Within LDA, tetragonal CuGeZr2 (P4/mmm, #123) is found to have a volume of 16.9 Å³ per atom.
CdGeAsSb (Cc) (+2% biaxial strain in the (100) plane) was studied in PBE0-1/3, where its volume equals 28.6 Å³ per atom.
monoclinic ordered Al0.25Ga0.75P0.5Sb0.5 (C2, #5) (-2% (100) biaxial strain) was studied in r²SCAN, where its volume equals 23.7 Å³ per atom.
Within r2SCAN+SOC, ScPt2Zn (I4/mmm) is found to have a volume of 15.6 Å³ per atom.
tetragonal Al2CuNiTi2Zn2 (P-4m2, #115) was studied in r²SCAN, where its volume equals 13.7 Å³ per atom.
orthorhombic ordered AlTa0.5Nb0.5Se4 (Immm, #71) was studied in LDA, where its volume equals 22.0 Å³ per atom.
monoclinic Ag4SbSn (C2/m, #12) was studied in OFR2, where its volume equals 20.1 Å³ per atom.
Within PBEsol, NbRuB (P-62m) is found to have a volume of 12.0 Å³ per atom.
Within PET-MAD-S 1.6 (machine-learned potential), orthorhombic AgAu3Ca4P4 (Imm2, #44) is found to have a volume of 20.9 Å³ per atom.
Ca3N2 (P63/mmc) was studied in r²SCAN, where its volume equals 19.0 Å³ per atom.
GaBNAs (P3m1) was studied in PBEsol, where its volume equals 12.7 Å³ per atom.
Within PBEsol+D3(BJ), InAl3P4 (Pmm2) is found to have a volume of 21.3 Å³ per atom.